When tetragonal BiOBr is calculated with HSEsol, the magnetic moment is 0.00 μB per atom.
We ran r2SCAN on orthorhombic K$_{3}$Pt$_{10}$Ge$_{6}$ [#71] and found that its magnetic moment is 0.00 μB per atom.
When orthorhombic GeH$_{4}$ [#44] is calculated with r2SCAN+D4, the magnetic moment is 0.00 μB per atom.
When cubic RbNiMoF$_{6}$ [#216] is calculated with r2SCANh, the magnetic moment is 0.56 μB per atom.
We ran r2SCAN on β-SrBr2 [Fm-3m] and found that its magnetic moment is 0.00 μB per atom.
When orthorhombic MnFeAs [#62] is calculated with PBE, the magnetic moment is 1.26 μB per atom.
We ran PBE on scheelite-type SrMoO4 [I41/a] and found that its magnetic moment is 0.00 μB per atom.
We ran r2SCAN+rVV10 on MgMn2Ga2Si [P4mm] and found that its magnetic moment is 0.00 μB per atom.
When tetragonal Ca$_{3}$La$_{2}$Ta$_{2}$N$_{6}$ [#139] is calculated with r2SCAN, the magnetic moment is 0.00 μB per atom.
We ran r2SCAN+U on triclinic KMn$_{2}$O$_{4}$ [#2] and found that its magnetic moment is 0.00 μB per atom.
When CaSc2ZrN4 [I4/mmm] is calculated with r2SCAN, the magnetic moment is 0.00 μB per atom.
When TiTa2V6 [I41/amd] is calculated with PBE, the magnetic moment is 0.00 μB per atom.
When orthorhombic Zr$_{3}$NbCo$_{2}$ [#42] is calculated with PBE, the magnetic moment is 0.00 μB per atom.
When orthorhombic ReMn$_{6}$Ir$_{6}$ [#71] is calculated with r2SCAN, the magnetic moment is 0.00 μB per atom.
We ran PBE on PrFe2Si2 [I4/mmm] (remark: 4f moments left out) and found that its magnetic moment is 0.00 μB per atom.
We ran r2SCAN+rVV10 on rhombohedral Cs$_{2}$Pb$_{2}$S$_{3}$ [#166] and found that its magnetic moment is 0.00 μB per atom.
When tetragonal YCr$_{2}$Si$_{2}$C [#123] is calculated with r2SCAN, the magnetic moment is 0.00 μB per atom.
We ran r2SCAN+rVV10 on monoclinic W$_{4}$Si$_{8}$N$_{16}$Se$_{3}$ [#7] and found that its magnetic moment is 0.00 μB per atom.
We ran r2SCAN on CrBeB [Cmcm] and found that its magnetic moment is 0.33 μB per atom.
When trigonal CuSn$_{3}$S$_{6}$ [#164] is calculated with r2SCAN, the magnetic moment is 0.00 μB per atom.
We ran r2SCAN on orthorhombic Ca$_{2}$BC$_{2}$N$_{2}$(CN) [#44] and found that its magnetic moment is 0.00 μB per atom.
We ran r2SCAN+U+rVV10 on orthorhombic CoMoCl$_{5}$ [#20] and found that its magnetic moment is 0.00 μB per atom.
When Ni8H [Fm-3m] is calculated with r2SCAN, the magnetic moment is 0.60 μB per atom.
We ran r2SCAN on monoclinic NaNiO$_{2}$ [#13] and found that its magnetic moment is 0.00 μB per atom.